Calculated properties

When the reaction ZrCp2Cl2* + Al(C2H5)3* → Al(C2H5)3Cl* + ZrCp2Cl* on Al-terminated D023-ZrAl3(110) is calculated with rev-vdW-DF2, the Zr-Cl bond length in the transition state (breaking bond) is 3.24 angstrom, the Cl–Al distance in the transition state, forming bond is 3.87 angstrom, the rigid-slab imaginary frequency at the first-order saddle point, given as a positive number is 83 cm-1, the net adsorbate charge at the transition state from Bader analysis is -0.91 e and the ΔZPE‡ (forward) is 0.00 eV.